Relaxed structures from a DFT study of Sc on Si's site at the C core of the Frank partial of vacancy type in SiC (P63mc)

They can include metastable forms and reference structures, such as a clean host or a free molecule. Learned potentials proposed many of the starting structures, and made any amorphous part.

The defect in the dipole's cell (C360ScSi359, charge -1), relaxed in r2SCAN:
720
Lattice="15.9459 -19.0004 0.0069 16.0182 19.0004 0.1043 0 0 12.3107" pbc="T T T"
C 15.935 -9.074 0.032
Si 19.472 -8.431 0.049
C 21.25 -8.988 0.051
C 14.191 -6.488 0.051
C 19.477 -6.542 0.071
Si 15.976 -5.926 0.068
Si 21.232 -5.861 0.074
C 16.022 -4.056 0.104
C 21.248 -3.995 0.094
C 10.7 -3.72 0.068
Si 17.784 -3.434 0.109
Si 12.53 -3.321 0.105
C 17.862 -1.562 0.149
Si 21.352 -0.913 0.15
C 9.018 3.106 0.081
Si 10.733 3.781 0.128
Si 21.25 3.987 0.145
Si 16.03 4.057 0.147
C 10.717 5.65 0.105
Si 7.131 5.77 0.056
C 21.279 5.847 0.105
C 16.015 5.932 0.119
Si 12.467 6.394 0.111
Si 17.772 6.569 0.113
C 7.129 7.677 0.061
C 12.477 8.272 0.092
C 17.771 8.461 0.089
Si 10.665 8.693 0.081
Si 15.994 9.079 0.089
C 10.665 10.575 0.063
C 12.647 -1.497 0.188
Si 16.117 -0.931 0.159
Si 10.918 -0.801 0.202
C 16.119 0.934 0.188
C 11.051 0.963 0.233
Si 14.375 1.553 0.196
Si 19.535 1.55 0.219
C 14.296 3.416 0.153
C 19.494 3.421 0.153
C 21.273 0.916 0.302
Sc 8.915 1.014 0.517
Si 6.407 0.165 1.327
C 25.259 0.459 1.345
C 7.983 -3.344 1.435
C 2.625 -2.91 1.45
Si 4.459 -2.324 1.431
C 4.503 -0.371 1.362
Si 0.797 0.321 1.43
C 16.794 -16.755 1.473
C 18.629 -14.203 1.523
C 13.238 -14.04 1.502
Si 15.038 -13.49 1.515
Si 20.422 -13.521 1.549
C 15.045 -11.572 1.544
C 9.733 -11.104 1.52
Si 13.289 -10.824 1.537
C 7.944 -8.396 1.505
Si 11.513 -8.149 1.541
C 6.158 -5.692 1.483
Si 7.965 -5.24 1.474
Si 24.224 -1.102 1.539
C 30.896 -0.307 1.54
Si 27.188 0.53 1.479
C 6.408 2.278 1.49
Si 2.683 2.872 1.474
C 20.407 -11.586 1.574
Si 18.613 -10.997 1.563
C 18.598 -9.095 1.581
C 13.266 -8.933 1.556
C 23.924 -8.735 1.6
Si 16.829 -8.456 1.577
Si 22.117 -8.299 1.595
C 16.84 -6.566 1.603
C 22.115 -6.431 1.61
C 11.515 -6.27 1.56
Si 18.605 -5.933 1.613
Si 13.332 -5.826 1.592
Si 23.863 -5.706 1.6
C 18.64 -4.061 1.641
C 13.385 -3.978 1.637
C 23.84 -3.886 1.597
Si 15.168 -3.411 1.647
Si 20.39 -3.402 1.641
Si 9.803 -3.01 1.606
Si 25.494 -2.973 1.592
C 29.109 -2.931 1.567
C 27.37 2.519 1.563
Si 29.193 3.024 1.577
Si 8.086 3.397 1.611
Si 23.88 3.797 1.576
C 8.03 5.288 1.63
C 23.936 5.642 1.589
Si 25.757 6 1.602
Si 9.793 6.122 1.635
Si 20.417 6.504 1.642
C 9.801 8.004 1.625
Si 7.984 8.386 1.605
C 15.128 8.427 1.632
C 20.419 8.385 1.622
Si 23.996 8.717 1.611
Si 13.334 8.948 1.628
Si 18.656 9.072 1.624
C 13.322 10.849 1.607
C 18.64 10.969 1.606
Si 11.512 11.305 1.6
Si 22.2 11.404 1.605
Si 16.858 11.631 1.604
C 11.496 13.221 1.589
C 16.838 13.553 1.584
Si 13.217 14.09 1.581
Si 18.636 14.166 1.58
Si 14.973 16.754 1.557
C 15.256 -1.548 1.694
C 20.484 -1.542 1.682
Si 13.518 -0.903 1.715
Si 18.722 -0.935 1.691
C 13.552 0.937 1.749
C 18.692 0.929 1.748
Si 16.951 1.563 1.725
C 11.682 3.344 1.689
C 16.897 3.44 1.69
C 22.095 3.357 1.688
Si 13.407 3.995 1.686
Si 18.641 4.054 1.687
C 13.379 5.852 1.656
C 18.644 5.93 1.656
Si 15.128 6.539 1.654
C 9.859 -1.17 1.785
Si 11.794 1.52 1.753
Si 22.166 1.512 1.879
C 8.612 -0.223 2.294
C 7.192 -0.698 2.768
Si 24.478 1.273 2.831
Si 3.574 0.294 2.929
C 14.047 -16.693 3.007
Si 15.883 -16.101 3.016
C 15.92 -14.175 3.049
Si 12.387 -13.3 3.045
Si 8.846 -7.857 3.045
C 8.828 -5.963 3.029
Si 5.294 -4.979 3.015
C 5.309 -3.059 2.984
Si 7.133 -2.589 2.953
C 1.72 -0.33 2.961
C 28.061 -0.27 3.041
C 3.607 2.229 3.003
Si 5.44 2.898 3.033
Si 17.722 -13.559 3.064
C 17.721 -11.638 3.094
C 12.387 -11.387 3.072
Si 15.946 -10.97 3.088
Si 21.265 -10.877 3.123
Si 10.639 -10.573 3.062
C 15.935 -9.074 3.109
C 21.25 -8.988 3.129
C 10.6 -8.684 3.073
Si 14.177 -8.365 3.101
Si 19.471 -8.43 3.126
Si 24.8 -8.033 3.14
C 14.192 -6.487 3.127
C 19.477 -6.542 3.148
C 24.799 -6.162 3.138
Si 15.976 -5.926 3.144
Si 10.654 -5.572 3.098
Si 26.521 -5.263 3.134
C 10.694 -3.709 3.146
Si 22.986 -3.314 3.136
C 26.491 -3.333 3.128
Si 28.158 -2.332 3.101
C 23.151 -1.417 3.11
Si 29.965 0.355 3.075
C 24.701 3.09 3.093
Si 26.547 3.322 3.112
C 5.396 4.872 3.083
C 26.606 5.244 3.136
Si 23.077 6.325 3.14
C 7.126 7.678 3.148
C 23.079 8.197 3.148
C 10.665 10.573 3.142
C 21.301 10.836 3.147
C 15.975 10.981 3.147
Si 14.176 11.555 3.142
Si 19.532 11.573 3.144
C 14.146 13.496 3.123
C 19.513 13.485 3.125
Si 15.927 14.186 3.12
C 15.901 16.115 3.099
Si 17.727 16.744 3.09
Si 21.232 -5.862 3.152
C 16.023 -4.056 3.179
C 21.248 -3.996 3.171
Si 17.785 -3.434 3.185
Si 12.531 -3.326 3.179
C 17.862 -1.562 3.224
Si 16.117 -0.931 3.231
Si 21.352 -0.913 3.227
C 8.998 2.878 3.184
C 14.296 3.416 3.231
C 19.494 3.421 3.23
Si 10.742 3.753 3.216
Si 21.25 3.987 3.222
Si 16.031 4.057 3.224
C 10.695 5.618 3.186
Si 7.121 5.773 3.152
C 21.279 5.847 3.183
C 16.014 5.932 3.197
Si 12.462 6.38 3.189
Si 17.772 6.569 3.191
C 12.472 8.262 3.17
C 17.771 8.461 3.168
Si 10.663 8.691 3.161
Si 21.322 8.948 3.157
Si 15.994 9.078 3.167
C 12.653 -1.5 3.255
Si 10.923 -0.856 3.282
C 11.011 0.93 3.34
C 16.118 0.934 3.264
Si 14.376 1.554 3.271
Si 19.536 1.551 3.296
C 21.274 0.916 3.379
Si 9.186 1.012 3.513
C 4.472 -0.383 4.446
Si 6.325 0.164 4.35
C 25.26 0.459 4.423
C 16.791 -16.756 4.55
C 7.987 -3.35 4.516
C 2.615 -2.916 4.531
Si 4.441 -2.333 4.509
Si 0.793 0.32 4.509
Si 2.68 2.872 4.55
C 18.625 -14.204 4.6
C 13.238 -14.04 4.579
Si 15.038 -13.491 4.592
Si 20.415 -13.521 4.626
C 15.045 -11.572 4.621
C 9.733 -11.105 4.597
Si 18.611 -10.997 4.64
Si 13.289 -10.824 4.615
C 13.266 -8.933 4.633
C 7.945 -8.397 4.584
Si 11.513 -8.149 4.618
C 11.516 -6.268 4.635
C 6.158 -5.692 4.561
Si 7.967 -5.244 4.556
C 29.108 -2.932 4.645
Si 24.224 -1.102 4.617
C 30.894 -0.308 4.618
Si 27.188 0.53 4.557
C 6.357 2.268 4.566
C 27.369 2.519 4.641
Si 14.972 16.754 4.635
C 20.404 -11.587 4.651
C 18.598 -9.095 4.659
C 23.926 -8.736 4.679
Si 16.829 -8.456 4.654
Si 22.118 -8.3 4.673
C 16.841 -6.566 4.68
C 22.115 -6.432 4.687
Si 18.606 -5.934 4.69
Si 13.334 -5.828 4.667
Si 23.864 -5.706 4.678
C 18.641 -4.061 4.717
C 13.389 -3.98 4.711
C 23.84 -3.886 4.675
Si 15.171 -3.413 4.723
Si 20.39 -3.402 4.718
Si 9.803 -3.01 4.689
Si 25.494 -2.973 4.67
Si 29.193 3.024 4.654
Si 8.047 3.308 4.702
Si 23.88 3.797 4.654
C 8.035 5.227 4.693
C 23.936 5.642 4.666
C 13.375 5.846 4.734
C 18.644 5.929 4.734
Si 25.758 5.999 4.68
Si 9.783 6.104 4.717
Si 15.127 6.537 4.732
Si 20.417 6.504 4.72
C 9.799 7.991 4.702
Si 7.985 8.386 4.683
C 15.126 8.425 4.71
C 20.419 8.385 4.701
Si 23.996 8.717 4.689
Si 13.331 8.944 4.705
Si 18.656 9.071 4.704
C 13.321 10.846 4.685
C 18.639 10.968 4.688
Si 11.512 11.304 4.678
Si 22.2 11.403 4.684
Si 16.857 11.629 4.683
C 11.496 13.22 4.667
C 16.835 13.55 4.664
Si 13.217 14.09 4.659
Si 18.632 14.162 4.659
C 15.261 -1.55 4.767
C 20.484 -1.542 4.759
Si 13.526 -0.91 4.787
Si 18.723 -0.936 4.767
C 13.555 0.931 4.818
C 18.693 0.929 4.824
Si 16.953 1.563 4.8
C 11.681 3.328 4.771
C 16.898 3.44 4.767
C 22.095 3.357 4.765
Si 13.41 3.992 4.764
Si 18.642 4.054 4.764
C 9.923 -1.175 4.881
Si 11.81 1.51 4.856
Si 22.167 1.512 4.957
C 8.745 -0.073 5.186
C 7.266 -0.57 5.745
Si 24.479 1.273 5.908
Si 7.174 -2.523 6.005
C 1.714 -0.331 6.041
Si 3.562 0.294 6.011
C 14.047 -16.693 6.085
Si 15.883 -16.101 6.095
C 15.919 -14.175 6.127
Si 17.72 -13.559 6.142
Si 12.387 -13.3 6.123
C 12.387 -11.387 6.149
Si 10.64 -10.574 6.139
C 10.601 -8.685 6.15
Si 8.848 -7.858 6.124
C 8.832 -5.964 6.107
Si 5.31 -4.959 6.092
C 5.338 -3.019 6.059
C 28.061 -0.27 6.119
C 3.593 2.229 6.083
Si 5.417 2.9 6.11
C 17.72 -11.638 6.172
Si 15.946 -10.97 6.165
Si 21.267 -10.883 6.198
C 15.936 -9.074 6.186
C 21.252 -8.992 6.206
Si 14.178 -8.366 6.178
Si 19.472 -8.432 6.204
Si 24.8 -8.032 6.217
C 14.193 -6.488 6.203
C 19.478 -6.543 6.226
C 24.8 -6.161 6.216
Si 15.977 -5.927 6.221
Si 21.232 -5.862 6.229
Si 10.658 -5.574 6.174
Si 26.521 -5.263 6.212
C 21.248 -3.996 6.249
C 10.703 -3.711 6.221
Si 22.986 -3.314 6.213
C 26.491 -3.333 6.206
Si 28.158 -2.332 6.179
C 23.15 -1.418 6.188
Si 29.964 0.355 6.154
C 24.701 3.09 6.171
Si 26.547 3.322 6.19
C 5.39 4.871 6.158
C 26.606 5.244 6.214
Si 7.125 5.75 6.218
Si 23.077 6.324 6.217
C 7.129 7.662 6.216
C 23.079 8.197 6.226
C 12.471 8.259 6.248
C 17.77 8.46 6.247
Si 10.662 8.687 6.238
Si 21.322 8.95 6.236
Si 15.993 9.077 6.245
C 10.665 10.571 6.219
C 21.303 10.838 6.226
C 15.975 10.981 6.226
Si 14.175 11.554 6.22
Si 19.537 11.579 6.222
C 14.146 13.495 6.202
C 19.524 13.498 6.202
Si 15.927 14.186 6.199
C 15.899 16.115 6.178
Si 17.723 16.745 6.171
C 16.025 -4.057 6.255
Si 17.787 -3.435 6.262
Si 12.541 -3.332 6.255
C 17.865 -1.562 6.3
C 12.681 -1.508 6.334
Si 16.122 -0.932 6.307
Si 21.352 -0.913 6.304
C 16.12 0.932 6.338
Si 14.381 1.552 6.348
C 8.994 2.874 6.272
C 14.297 3.413 6.307
C 19.495 3.42 6.307
Si 10.739 3.751 6.3
Si 21.25 3.987 6.3
Si 16.033 4.056 6.301
C 10.694 5.613 6.264
C 21.279 5.847 6.261
C 16.014 5.931 6.274
Si 12.461 6.378 6.269
Si 17.772 6.568 6.269
Si 10.968 -0.861 6.378
C 11.046 0.927 6.433
Si 19.537 1.55 6.373
C 21.275 0.916 6.456
Si 9.226 1.033 6.577
Si 6.363 0.222 7.392
C 4.493 -0.364 7.514
C 25.259 0.459 7.5
C 16.79 -16.756 7.63
C 6.164 -5.683 7.638
Si 7.971 -5.231 7.628
C 7.998 -3.328 7.579
C 2.626 -2.906 7.607
Si 4.457 -2.312 7.586
Si 0.794 0.321 7.589
Si 27.188 0.53 7.635
C 6.358 2.284 7.641
Si 2.677 2.873 7.632
C 18.624 -14.203 7.678
C 13.238 -14.04 7.657
Si 15.038 -13.491 7.67
Si 20.414 -13.52 7.704
C 15.046 -11.572 7.699
C 20.403 -11.586 7.728
C 9.733 -11.104 7.675
Si 18.611 -10.996 7.717
Si 13.29 -10.824 7.693
C 18.597 -9.095 7.736
C 13.268 -8.934 7.71
Si 16.829 -8.455 7.732
C 7.945 -8.396 7.661
Si 11.515 -8.152 7.694
C 11.52 -6.275 7.709
Si 13.337 -5.831 7.745
Si 25.494 -2.973 7.748
C 29.109 -2.931 7.723
Si 24.223 -1.102 7.694
C 30.895 -0.307 7.698
C 27.37 2.519 7.719
Si 29.194 3.024 7.733
Si 23.88 3.796 7.732
C 23.936 5.642 7.744
C 11.496 13.22 7.744
C 16.84 13.554 7.741
Si 13.217 14.09 7.737
Si 18.638 14.17 7.736
Si 14.972 16.754 7.714
C 23.926 -8.735 7.752
Si 22.118 -8.3 7.75
C 16.84 -6.566 7.758
C 22.115 -6.431 7.765
Si 18.605 -5.933 7.768
Si 23.863 -5.706 7.755
C 18.64 -4.061 7.796
C 13.395 -3.984 7.787
C 23.84 -3.886 7.753
Si 15.176 -3.415 7.801
Si 20.39 -3.402 7.796
Si 9.817 -3.009 7.764
C 15.274 -1.552 7.846
C 20.484 -1.542 7.837
Si 18.722 -0.936 7.846
Si 8.05 3.314 7.79
C 11.687 3.329 7.847
C 16.899 3.439 7.843
C 22.095 3.357 7.843
Si 13.414 3.993 7.843
Si 18.642 4.053 7.842
C 8.034 5.231 7.768
C 13.377 5.847 7.811
C 18.644 5.929 7.811
Si 25.758 6 7.758
Si 9.782 6.106 7.795
Si 15.128 6.537 7.809
Si 20.417 6.504 7.798
C 9.798 7.993 7.778
Si 7.984 8.387 7.754
C 15.126 8.425 7.788
C 20.419 8.386 7.778
Si 23.996 8.717 7.766
Si 13.331 8.944 7.783
Si 18.657 9.074 7.781
C 13.321 10.846 7.762
C 18.642 10.972 7.764
Si 11.512 11.304 7.755
Si 22.203 11.409 7.761
Si 16.859 11.632 7.76
C 9.945 -1.175 7.946
Si 13.545 -0.911 7.869
C 13.571 0.93 7.898
C 18.694 0.928 7.9
Si 11.83 1.512 7.949
Si 16.955 1.562 7.878
Si 22.166 1.512 8.035
C 8.762 -0.056 8.206
C 7.28 -0.561 8.777
Si 24.478 1.273 8.986
C 5.348 -3.01 9.133
Si 7.186 -2.512 9.073
C 1.726 -0.327 9.119
Si 3.582 0.301 9.088
C 14.047 -16.693 9.163
Si 15.883 -16.1 9.174
C 15.92 -14.175 9.205
Si 17.722 -13.559 9.221
Si 12.387 -13.3 9.201
C 12.387 -11.387 9.227
Si 15.947 -10.97 9.244
Si 10.64 -10.573 9.217
C 10.602 -8.684 9.227
Si 8.847 -7.857 9.199
C 8.833 -5.962 9.18
Si 10.663 -5.582 9.246
Si 5.315 -4.952 9.169
C 28.061 -0.269 9.197
Si 29.965 0.355 9.232
C 3.601 2.234 9.164
Si 5.428 2.905 9.192
C 24.701 3.09 9.249
C 5.391 4.876 9.235
Si 17.732 16.749 9.248
C 17.721 -11.638 9.25
Si 21.264 -10.875 9.274
C 15.936 -9.074 9.264
C 21.248 -8.987 9.284
Si 14.178 -8.365 9.257
Si 19.47 -8.43 9.282
Si 24.799 -8.033 9.294
C 14.192 -6.488 9.284
C 19.476 -6.542 9.304
C 24.799 -6.162 9.293
Si 15.977 -5.927 9.301
Si 21.231 -5.862 9.307
Si 26.52 -5.263 9.289
C 16.023 -4.057 9.337
C 21.248 -3.995 9.327
C 10.715 -3.729 9.286
Si 17.786 -3.435 9.342
Si 12.547 -3.336 9.331
Si 22.986 -3.313 9.291
C 26.491 -3.333 9.284
Si 28.158 -2.331 9.257
C 23.15 -1.417 9.266
C 9.002 2.874 9.347
Si 26.547 3.323 9.267
C 26.606 5.244 9.292
C 10.695 5.618 9.34
Si 7.118 5.777 9.284
C 21.279 5.847 9.339
Si 23.077 6.325 9.295
Si 12.462 6.381 9.347
Si 17.773 6.57 9.346
C 7.124 7.681 9.283
C 23.079 8.198 9.303
C 12.471 8.262 9.326
C 17.771 8.462 9.323
Si 10.663 8.691 9.314
Si 21.323 8.951 9.313
Si 15.994 9.079 9.322
C 10.665 10.574 9.295
C 21.304 10.84 9.302
C 15.976 10.983 9.302
Si 14.176 11.556 9.297
Si 19.539 11.583 9.299
C 14.148 13.497 9.278
C 19.529 13.503 9.279
Si 15.93 14.189 9.276
C 15.904 16.117 9.255
C 17.865 -1.563 9.381
C 12.696 -1.513 9.407
Si 10.991 -0.866 9.446
Si 16.121 -0.932 9.392
Si 21.352 -0.913 9.383
C 16.129 0.932 9.416
Si 14.391 1.553 9.429
C 14.302 3.415 9.384
C 19.494 3.42 9.386
Si 10.744 3.753 9.378
Si 21.25 3.986 9.378
Si 16.035 4.058 9.379
C 16.016 5.932 9.351
C 11.055 0.923 9.506
C 21.273 0.916 9.535
Si 19.535 1.55 9.451
Si 9.235 1.018 9.655
Si 6.397 0.217 10.472
C 4.514 -0.361 10.596
C 25.259 0.459 10.578
C 16.794 -16.755 10.708
C 13.238 -14.04 10.735
Si 15.038 -13.49 10.748
C 7.945 -8.395 10.737
C 6.165 -5.683 10.715
Si 7.972 -5.234 10.702
C 8.007 -3.336 10.651
C 2.632 -2.904 10.684
Si 4.467 -2.309 10.663
Si 0.799 0.322 10.666
Si 27.187 0.53 10.713
C 6.385 2.289 10.722
Si 2.683 2.873 10.711
C 18.628 -14.203 10.757
Si 20.421 -13.521 10.784
C 15.046 -11.572 10.777
C 20.407 -11.585 10.807
C 9.734 -11.104 10.753
Si 18.613 -10.997 10.796
Si 13.289 -10.824 10.77
C 18.597 -9.095 10.814
C 13.267 -8.933 10.789
C 23.924 -8.734 10.831
Si 16.829 -8.455 10.81
Si 22.117 -8.299 10.828
Si 11.514 -8.15 10.773
C 16.84 -6.566 10.837
C 22.114 -6.43 10.843
C 11.517 -6.271 10.791
Si 18.604 -5.933 10.847
Si 13.333 -5.828 10.826
Si 23.863 -5.706 10.833
C 23.84 -3.886 10.83
Si 9.835 -3.037 10.826
Si 25.494 -2.973 10.825
C 29.11 -2.931 10.8
Si 24.223 -1.102 10.772
C 30.897 -0.306 10.774
C 27.369 2.519 10.796
Si 29.193 3.024 10.81
Si 23.88 3.797 10.809
C 8.023 5.283 10.819
C 23.936 5.642 10.822
Si 25.758 6 10.835
Si 7.983 8.387 10.831
Si 23.996 8.718 10.843
C 13.322 10.849 10.838
C 18.642 10.973 10.841
Si 11.512 11.305 10.833
Si 22.203 11.409 10.838
Si 16.86 11.633 10.837
C 11.496 13.221 10.821
C 16.842 13.556 10.818
Si 13.218 14.091 10.814
Si 18.641 14.172 10.814
Si 14.974 16.755 10.791
C 18.64 -4.061 10.875
C 13.389 -3.98 10.873
Si 15.171 -3.412 10.882
Si 20.389 -3.402 10.874
C 15.262 -1.55 10.93
C 20.484 -1.542 10.916
Si 18.722 -0.936 10.925
C 11.695 3.345 10.917
Si 8.084 3.377 10.862
C 16.898 3.44 10.923
C 22.095 3.357 10.921
Si 13.415 3.998 10.917
Si 18.641 4.054 10.92
C 13.382 5.853 10.888
C 18.644 5.93 10.888
Si 9.786 6.12 10.871
Si 15.13 6.54 10.886
Si 20.417 6.504 10.875
C 9.8 8.004 10.853
C 15.128 8.428 10.864
C 20.419 8.386 10.855
Si 13.334 8.949 10.86
Si 18.657 9.075 10.858
C 9.971 -1.221 10.981
Si 13.528 -0.904 10.958
C 13.575 0.936 10.966
C 18.692 0.928 10.981
Si 11.825 1.525 11.029
Si 16.952 1.562 10.959
C 8.782 -0.203 11.128
Si 22.166 1.512 11.113
C 7.383 -0.6 11.821
Si 24.478 1.273 12.064
C 14.047 -16.693 12.24
Si 5.315 -4.955 12.247
C 5.353 -3.011 12.21
Si 7.199 -2.534 12.153
C 1.728 -0.327 12.195
Si 3.588 0.3 12.164
C 3.608 2.232 12.242
Si 15.884 -16.1 12.251
C 15.921 -14.174 12.283
Si 17.723 -13.559 12.298
Si 12.387 -13.3 12.279
C 17.722 -11.638 12.328
C 12.387 -11.387 12.305
Si 15.947 -10.97 12.321
Si 10.64 -10.572 12.295
C 10.601 -8.683 12.306
Si 14.177 -8.365 12.335
Si 8.846 -7.857 12.277
C 8.829 -5.963 12.26
Si 10.657 -5.577 12.332
Si 28.158 -2.331 12.334
C 23.15 -1.418 12.343
C 28.062 -0.269 12.274
Si 29.966 0.355 12.309
Si 5.442 2.892 12.268
C 24.701 3.09 12.327
Si 26.547 3.322 12.345
C 5.402 4.869 12.317
C 15.904 16.117 12.332
Si 17.731 16.749 12.324
Si 21.268 -10.877 12.354
Si 24.799 -8.033 12.372
C 24.799 -6.161 12.371
Si 26.52 -5.263 12.367
Si 22.986 -3.313 12.369
C 26.491 -3.333 12.361
C 26.606 5.244 12.37
Si 23.077 6.325 12.372
C 23.079 8.198 12.38
Si 21.323 8.95 12.39
C 21.303 10.838 12.378
C 15.975 10.983 12.379
Si 14.176 11.556 12.374
Si 19.539 11.582 12.376
C 14.147 13.497 12.356
C 19.528 13.502 12.357
Si 15.929 14.188 12.353
